* HgZnS$_{2}$ (I-42d): r²SCANh electronic permittivity 6.47, lowest optical vibration at Γ 37 cm⁻¹, highest vibration at Γ, with the longitudinal shift 333 cm⁻¹
* BeZr$_{6}$Cl$_{12}$ (R-3): r²SCAN electronic permittivity 5.07, lowest optical vibration at Γ 70 cm⁻¹, highest vibration at Γ, with the longitudinal shift 708 cm⁻¹
* TiSnF$_{6}$ (P1): r²SCAN electronic permittivity 2.94, lowest optical vibration at Γ 29 cm⁻¹, highest vibration at Γ, with the longitudinal shift 722 cm⁻¹, mean frequency of the polar vibrations 42 cm⁻¹
* Ti3GeO8 (Cmmm): r²SCANh electronic permittivity 5.73, lowest optical vibration at Γ -92 cm⁻¹, highest vibration at Γ, with the longitudinal shift 836 cm⁻¹
* CrNbO$_{4}$ (chromium niobate) (C2/m): PBEsol+U electronic permittivity 5.49, lowest optical vibration at Γ 106 cm⁻¹, highest vibration at Γ, with the longitudinal shift 974 cm⁻¹, static birefringence 1.20, lowest polar vibration 173 cm⁻¹
* GeSi$_{2}$O$_{6}$ (P2$_{1}$2$_{1}$2$_{1}$): r²SCAN electronic permittivity 2.38, lowest optical vibration at Γ 53 cm⁻¹, highest vibration at Γ, with the longitudinal shift 1228 cm⁻¹
* GaWN$_{3}$ (Cc): r²SCANh electronic permittivity 4.91, lowest optical vibration at Γ 110 cm⁻¹, highest vibration at Γ, with the longitudinal shift 1190 cm⁻¹
* Li$_{2}$ZnAl$_{2}$(CN$_{2}$)$_{5}$ (C222$_{1}$): B3LYP electronic permittivity 3.54, lowest optical vibration at Γ 64 cm⁻¹, highest vibration at Γ, with the longitudinal shift 2306 cm⁻¹